r²SCAN gives interstitial C at the coincidence interface of Al3Sc(111) with O-terminated α-quartz SiO2(0001) (most stable interstitial site that displaces no host atom, one solute atom per 0.87 nm², matched at 3:4 surface cells, rotated by 30°, SiO2 strained by 1.7% and 1.7%) (remark: not checked against measurements; an idealized interface, with no sites tried inside the SiO2; the partner has distorted; may depend strongly on the coverage; a lower structure may exist) a segregation energy relative to an interstitial site in bulk Al<sub>3</sub>Sc (negative = favourable) of -1.27 eV.